Ag2GaSiY (Cmcm) by HSEsol => near-Fermi-level density of states (DOS, window half-width ≈ 0.4 eV) 0.276 states/eV per atom, alloy formation enthalpy from the I4/mmm parent compounds YAg2Si2 and YAg2Ga2 -6.223 meV per atom
AgLa2Mg (Amm2) by vdW-DF (remark: doubtful: it relaxed to a cell whose proportions differ from the given one's by over 8%) => near-Fermi-level density of states (DOS, window half-width ≈ 0.2 eV) 1.310 states/eV per atom, Fermi velocity averaged over the Fermi surface 2.131 10⁵ m/s, Voigt–Reuss–Hill shear modulus 11.88 GPa, Hill-averaged Young's modulus 31.95 GPa, Poisson's ratio from the Hill-averaged bulk and shear moduli 0.345, aggregate compressional wave velocity V_P 3.031 km s⁻¹
Cs4CuKO2Se (P4/mmm) by DFT (PBEsol) => bulk modulus B 22 GPa
AgInO8Se2 (C2/m) by DFT (r2SCAN) => m_e* 0.41 m₀